First-principles data

Crystal	Theory	Remark	SD over sites of the energy of incorporation from ½F2 into an existing oxygen vacancy (charge 0 before, +1 after, Fermi level at the conduction band edge) [eV]
F_O defect in a-In-Zn-O (In/Zn = 1/2)	HSE06 (relaxed in HSE06)	a learned potential made the glass; not checked against measurements; the sites that gave a value needn't be typical	0.42